With PBE0@PBE, we obtain for the zinc-blende gallium mononitride (110) surface (F-43m) (t_film = 6.4 Å) an ionization energy of 7.07 eV. Measurements on GaN (P63mc) find an ionisation energy of 7.5 eV (p-type; sum of electron affinity and band gap). With PBE+D3(BJ), we obtain for an isolated sheet of Ga2SeS (P3m1) (4-layer) an ionization energy of 5.34 eV.